First-principles data

At the HSE06 level, Ba2CdO6Se [Fm-3m, cubic] shows a calculated min. direct gap of 1.770 eV.